Simulation summary

When gaseous Al(SiH3)Cl (name: chloro(silyl)aluminium) is calculated with ωB97M-V without VV10//ωB97X-D3(BJ), the dipole moment is 1.68 D. We ran B2GP-PLYP-D3(BJ)//ωB97X-D3(BJ) on O⁻ formation from gaseous CrOF2 by electron-induced ion-pair dissociation, leaving CrF2⁺ (remark: not checked against measurements; spin-contaminated) and found that its 0 K thermochemical limit for the reaction is 13.07 eV. We ran optB88-vdW//r2SCAN+rVV10 on the reaction [C5H7O2]* + HfCl4 → Cl* + [C5H7O2]HfCl3* at a full inhibitor layer of acetylacetone (enol) (bound by Hacac → C5H7O2* + ½ H2; 2.7 per nm²) on bare Co(0001) surface (1.47 nm² surface unit cell) (remark: not checked against measurements; from a constrained structure, not a true saddle) and found that its ΔE‡ relative to the separated reactants is -0.88 eV. When the reaction MoO2Cl2 → MoO2Cl* + Cl* at a full inhibitor layer of phenol (bound by phenol → C6H5O* + ½ H2; 2.6 per nm²) on bare Mo(110) (1.54 nm² cell, gas at 10 Pa) is calculated with transition-state theory on optB88-vdW//r2SCAN+rVV10 (remark: not checked against measurements; from a constrained structure, not a true saddle; with estimated vibrations), the common logarithm of the forward reaction rate coefficient (per second, from the adsorbed state) at 400 °C is 6.0.